Calculated properties

Crystal; System; Method; Result
intermediate for Ge-Si bond breaking in SiGe wet etching by aqueous F⁻ (cluster model GeH₂(SiH₃)-SiH₃); "2 further explicit waters, etchant at 1 mol/L, direct path with no adduct; at this point: with the bond broken and a new group on the center"; ωB97M-V/SMD//B3LYP-D4; "intrinsic atomic orbital charge on the central Ge 0.69 e; intrinsic atomic orbital charge on the leaving Si -0.30 e"
the second transition state in the aqueous cleavage of the Ge-Si bond of GeH2(SiH3)-SiH3 (a cluster model of SiGe) by water; "6 further explicit waters, in pure water, direct path with no adduct; at this point: 2 H transfers"; ωB97M-V/SMD//B3LYP-D4; "intrinsic atomic orbital charge on the central Ge 0.63 e; intrinsic atomic orbital charge on the leaving Si -0.17 e"
second intermediate in the aqueous oxidation of the Ge-Si bond of GeH(SiH3)(OH)-SiH3 (a cluster model of SiGe) by H2O2 with HCl; "3 further explicit waters, etchant at 1 mol/L, its parts already together, multistep oxidation; at this point: with the bond broken and nothing in its place"; ωB97M-V/SMD//B3LYP-D4; "intrinsic atomic orbital charge on the central Ge 0.02 e; intrinsic atomic orbital charge on the leaving Si 1.01 e"
second intermediate in the aqueous cleavage of the Ge-Ge bond of Ge(GeH3)2F-GeH3 (a cluster model of germanium) by OH⁻; "3 further explicit waters, etchant at 1 mol/L, associative path; at this point: with the bond broken and a new group on the center"; ωB97M-V/SMD//B3LYP-D4; "intrinsic atomic orbital charge on the central Ge 0.95 e; intrinsic atomic orbital charge on the leaving Ge -0.42 e; Ge-O Wiberg bond order (new bond) 0.78"